Formula, Space group, Theory, Result
SrLa2MgIr, P4/mmm, DFT-r2SCAN, average imaginary part of the interband relative permittivity (800–2500 nm) 29
orthorhombic ZnIn2O4, Pnma, DFT-r2SCAN, C11 265 GPa; C12 92.3 GPa; C13 95.0 GPa; C22 232 GPa; C23 49.4 GPa; C33 145 GPa
monoclinic EuB2H6, C2/m, r²SCAN+U, ⟨μ_spin(Eu)⟩ including induced moments 7 Bohr magnetons
monoclinic PdAuZn4, C2/m, DFT-r2SCAN, mean Bader charge on palladium atoms -0.58 e; mean Bader charge on gold atoms -0.81 e; mean Bader charge on zinc atoms 0.35 e
MnFe14Ir, Cmmm, DFT-r2SCAN, Fe–Fe nearest-neighbor distance 2.45 angstrom; Fe–Ir nearest-neighbor distance 2.52 angstrom; Mn–Fe nearest-neighbor distance 2.52 angstrom
orthorhombic Cr3B4, Immm, DFT-r2SCAN, maximum sphere-projected spin moment 1.48 Bohr magnetons
orthorhombic Sr2PtRhN2, Pmmm, DFT-r2SCAN, mean atoms-in-molecules (AIM) basin volume for Sr 17.5 Å^3; mean atoms-in-molecules (AIM) basin volume for Pt 26.1 Å^3; mean atoms-in-molecules (AIM) basin volume for Rh 24.6 Å^3; mean atoms-in-molecules (AIM) basin volume for N 12.9 Å^3
orthorhombic BaPd3F9, C2221, DFT-HSE06, theoretical Eg 1.13 eV
monoclinic C12H16CdK2N12O16, C2/m, r²SCAN+rVV10, pressure coefficient of the band gap dE_g/dP -20.2 meV/GPa; theoretical V(dE_g/dV) 0.51 eV; theoretical volume deformation potential of the minimum direct band gap 0.25 eV; bulk modulus B 25.3 GPa
Ca3PdIn3Sn2, P-62m, DFT-r2SCAN, worst-axis ρ0λ 31.7 ×10⁻¹⁶ Ω m²
monoclinic CdSO3, P21/c, DFT-r2SCAN, E_above_hull 106 meV atom⁻¹; cohesive energy (E_coh) 3.86 eV per atom; density 4.61 g/cc
rhombohedral NaLiCa2Cl6, R3, r²SCAN+rVV10 shifted to the HSE06 gap, direct absorption onset at α = 1 μm⁻¹ 7.21 eV; theoretical energy difference ΔE (absorption onset minus band gap) 0.05 eV; direct absorption onset at α = 10 μm⁻¹ 7.55 eV; α_direct at λ = 589 nm 0.00 per μm; limiting efficiency of a 0.5-micrometre-thick solar cell based on the direct absorption spectrum 0.0 %
MgPt9Al2, P4/mmm, DFT-r2SCAN, reflectivity for light of wavelength 450 nm 66 %; reflectivity for light of wavelength 550 nm 62 %; reflectivity for light of wavelength 633 nm 57 %; reflectivity for light of wavelength 650 nm 56 %
SrScF5, Immm, DFT-r2SCAN, E_above_hull 61 meV atom⁻¹; cohesive energy (E_coh) 5.67 eV per atom; density 3.09 g/cc
monoclinic Y2Pt2Ga3, C2/m, DFT-r2SCAN, mean atoms-in-molecules (AIM) basin volume for Y 15.3 Å^3; mean atoms-in-molecules (AIM) basin volume for Pt 25.5 Å^3; mean atoms-in-molecules (AIM) basin volume for Ga 17.1 Å^3
triclinic C12H20Cl2ORuS, P-1, r²SCAN+rVV10, Vzz at the Ru nucleus 8.46 ×10²¹ V/m²; (Vxx − Vyy)/Vzz at the Ru site 0.13; magnitude of the Ru quadrupole coupling constant 94.1 MHz; highest Ru NQR frequency 28.1 MHz; Vzz at the O nucleus 15.4 ×10²¹ V/m²; (Vxx − Vyy)/Vzz at the O site 0.10
triclinic K3NS2O6·H2O, P-1, DFT-r2SCAN, C45 1.5 GPa; C46 -0.5 GPa; C56 -0.5 GPa
rhombohedral La2Ni6B, R-3m, DFT-r2SCAN, 400–700 nm absorption cross section per volume of a sphere in water in the small-particle limit 11 μm²/μm³; 700–1350 nm absorption cross section per volume of a sphere in water in the small-particle limit 3.9 μm²/μm³
trigonal TlInCr2O8, P-3m1, DFT-r2SCAN, m*_DOS (electrons) 12 m_e; Nc at room temperature 1e+21 cm^-3; E_CB2 − E_CB1 0.00 eV; effective mass (holes) 3.6 m_e; mdh* 11 m_e; effective density of states for holes at room temperature 8.6e+20 cm^-3
orthorhombic AuSbO4, Cmmm, r²SCAN+rVV10 shifted to the HSE06 gap, long-wavelength index of refraction 2.13; electronic part of the relative permittivity (εel) 4.52; refractive index at 589 nm 2.21; Δn (long-wavelength limit) 0.445; birefringence value (Δn) at λ = 589 nm 0.491; direct absorption onset at α = 1 μm⁻¹ 3.01 eV
monoclinic SrB2Se4, Cc, DFT-r2SCAN, mean Bader charge on strontium atoms 1.58 e; mean Bader charge on boron atoms 0.92 e; mean Bader charge on selenium atoms -0.86 e
triclinic KCu2TeCl8, P-1, r²SCAN+rVV10, m*_DOS (electrons) 8.6 m_e; Nc at room temperature 6.3e+20 cm^-3; energy separation to the next conduction band of the same spin 1.62 eV; effective mass (holes) 2.0 m_e; mdh* 2.9 m_e; effective density of states for holes at room temperature 1.3e+20 cm^-3
hexagonal ScNi4B, P6/mmm, DFT-r2SCAN, worst-axis ρ0λ 22.5 ×10⁻¹⁶ Ω m²
Ti3Pd2In2, R-3m, DFT-r2SCAN, reflectivity for light of wavelength 450 nm 48 %; reflectivity for light of wavelength 550 nm 50 %; reflectivity for light of wavelength 633 nm 53 %; reflectivity for light of wavelength 650 nm 53 %